Simulation summary

Within r2SCAN+U, CoMnSeO6 (C2/c) is found to have a mean spins with what they induce (Mn) of 4 μB.